First-principles data

| crystal | symmetry | theory | electronic density of states at the Fermi level N(EF) [per eV per atom] |
|---|---|---|---|
| LaCuAg | C2/m | r²SCAN | 0.63 |
| Co2 Y1 Zn3 | Imma | r²SCAN | 0.44 |
| I1 La2 Ru2 | P6₃/mmc | r2SCAN+rVV10 | 0.31 |
| Cr₂P (dichromium phosphide) | P-62m | r²SCAN | 0.58 |
| Ba2 Ge4 Ni1 Zn3 | P-4m2 | r²SCAN | 0.43 |
| AmP | Fm-3m | r²SCAN | 1.26 |
| Ba1 Cu4 Sr3 | P3m1 | r2SCAN+rVV10 | 0.55 |
| Au1 Mn2 Ti3 | P4/mmm | r²SCAN | 0.77 |
| CoGa2IrO8 | Cmmm | r2SCAN+U | 0.26 |
| Ag1 Ba2 Cu1 | Pmc2₁ | r²SCAN | 0.62 |
| Sc2Pd2Zn3 | C2/m | r²SCAN | 0.53 |
| Al1 Ga2 Mg2 | P4/mbm | r²SCAN | 0.34 |